The neutral point defect v_Te (next to 3 Cd and 1 Hg) in monoclinic Cd5HgSe4Te2 (#8) (36 atoms per supercell, pure elements as reference) was studied in SCAN+rVV10 (remark: doubtful: it includes the strain energy of another functional's geometry), where its defect formation energy equals 1.7 eV.
Within SevenNet-l3i5+D3(BJ) (machine-learned potential), tetragonal NbVO5 (#129) is found to have an elastic constant C44 of 33.70 GPa, a Poisson's ratio (Hill average) of 0.303, a longitudinal speed of sound in a polycrystal of 6.097 km/s, a transverse speed of sound in a polycrystal of 3.242 km/s and an elastic Debye temperature of 449.6 K.
Within hybrid DFT (HSE06), tetragonal RbIn4 (#139) is found to have a density of states within about 0.4 eV of the Fermi level of 0.302 states/eV per atom.
monoclinic CdGa2GeO6 (#15) was studied in PBEsol+D3(BJ), where its mean electron mass equals 0.27 m_e.
trigonal Pt2Al3 (#164) was studied in optB86b-vdW, where its density of states within about 0.4 eV of the Fermi level equals 0.190 states/eV per atom.
A (001) slab of tetragonal LaSbO4 (#88) (11.6 Å slab) was studied in OFR2, where its electron affinity equals 4.0 eV.
Within PET-OMat-S (machine-learned potential), the point defect Zr_Hf in rhombohedral HfTi5AlC3 (#160) (substituted fraction x = 1/4) is found to have a substitution energy of 0.0 eV.
A (311) slab of L12 YbAl3 (7.6 Å slab) was studied in DFT (PBEsol), where its surface energy equals 1.5 J/m2.
Within hybrid DFT (HSE06), the neutral point defect v_Cr (site 4 of 4) in monoclinic KCr3S5 (#12) (36 atoms per supercell, pure elements as reference) (remark: not the ground state; doubtful: it includes the strain energy of another functional's geometry) is found to have a defect formation energy of 5.6 eV.
The neutral point defect v_Ge (site 3 of 5) in monoclinic ordered Si0.5Ge2.5N4 (#6) (28-atom simulation cell) was studied in DFT (r2SCAN), where its mean outward shift of the defect site's first shell of neighbours equals 0.087 Å and its largest shift of a host atom equals 0.309 Å.
cubic Cu2P (#225) was studied in hybrid DFT (HSE06), where its density of states within about 0.2 eV of the Fermi level equals 0.319 states/eV per atom and its mean Fermi velocity equals 9.465 10⁵ m/s.
The neutral point defect v_In (site 3 of 3) in monoclinic In5Sn2Bi4 (#10) (33-atom simulation cell) was studied in hybrid DFT (HSE06), where its density of states within about 0.4 eV of the Fermi level equals 0.428 states/eV per atom.
Within r2SCAN+D3(BJ), NiAs-type AlP is found to have a density of states within about 0.4 eV of the Fermi level of 0.155 states/eV per atom.
A (0001) slab of rhombohedral Sc4Rh2Ga (#166) (7.3 Å slab) was studied in PET-MAD-S 1.6 (machine-learned potential), where its surface energy equals 1.1 J/m2.
Within HISS, a (001) slab of tetragonal IrCo (#141) (5.6 Å slab) is found to have a net moment of 1.8 μB/atom.
orthorhombic CaO2 (#71) was studied in DFT (r2SCAN), where its shear modulus (Hill average) equals 42.00 GPa, its Young's modulus (Hill average) equals 110.8 GPa, its Poisson's ratio (Hill average) equals 0.319, its longitudinal speed of sound in a polycrystal equals 7.086 km/s, its transverse speed of sound in a polycrystal equals 3.656 km/s and its elastic Debye temperature equals 522.4 K.
Ag substituting for Ru in RuPt (R-3m) (1 in 16) was studied in hybrid DFT (HSE06), where its density of states within about 0.4 eV of the Fermi level equals 0.816 states/eV per atom.
Within MACE-MPA-0 (machine-learned potential), Y3NiIn2Ga3 (P-62m) is found to have a shear modulus (Hill average) of 31.09 GPa, a Young's modulus (Hill average) of 81.07 GPa, an elastic constant C11 of 88.98 GPa, an elastic constant C12 of 49.11 GPa, an elastic constant C13 of 59.27 GPa and an elastic constant C33 of 117.1 GPa.
The (100) surface of IrB2 (Pmmn) (7.8 Å film) was studied in HSE03, where its work function equals 5.2 eV.
Within MACE-MPA-0 (machine-learned potential), Fe substituting for Sn in IrSn (P-3m1) (1 in 18) is found to have a substitution energy of 1.9 eV.
tetragonal ordered BeSn0.5Si0.5As2 (#82) was studied in MS1, where its theoretical band gap equals 1.0 eV.
Within DFT (r2SCAN), a (11-20) slab of rhombohedral ordered InP0.75Sb0.25 (#160) (10.7 Å slab) is found to have a surface energy of 0.5 J/m2.
A (110) slab of tetragonal LaScPd2 (#123) (7.2 Å slab) was studied in DFT (r2SCAN), where its theoretical band gap equals 0.0 eV.
A (010) slab of orthorhombic Pd2Bi (#36) (18.2 Å slab) was studied in r2SCAN+SOC, where its theoretical band gap equals 0.0 eV. Experimentally, bulk Pd2Bi (phase not stated) has a band gap of 0 eV (a metal, no gap).
The (110) surface of Cd2SnO4 (Pbam) (9.7 Å film) was studied in vdW-DF3-opt2, where its ionization energy equals 5.4 eV.
The (110) surface of V4CrMn (P4/mmm) (8.1 Å film) was studied in r2SCAN+rVV10, where its theoretical band gap equals 0.0 eV.
The point defect Ge_Bi in cubic Ti6ZnBi (#200) (substituted fraction x = 1/4) was studied in OFR2, where its density of states within about 0.4 eV of the Fermi level equals 1.340 states/eV per atom.
A (001) slab of orthorhombic BaCuGa2 (#63) (10.6 Å slab) was studied in HSE12s, where its work function equals 3.6 eV.
monoclinic La3Y5Ge3Se5 (#8) was studied in PET-OMat-S (machine-learned potential), where its bulk modulus equals 64 GPa.
Within PBEsol+DMFT, the point defect Pb_Mn in orthorhombic LuMnO3 (12.5% Pb-doped) is found to have a largest lasting moment of a d shell in the paramagnet of 3.890 μB and a largest instantaneous moment of a d shell of 3.977 μB.
A 2D form of monoclinic ordered ZrSe1.5Te0.5 (#12) (thickness 1 layer) was studied in rVV10, where its energy of formation equals -1.1 eV/atom.
Within MACE-MPA-0 (machine-learned potential), the neutral point defect Sr_Ba in hexagonal ordered Ba0.5Sr0.5Au2 (#191) (24 atoms per supercell, pure elements as reference) is found to have a defect formation energy of 0.1 eV.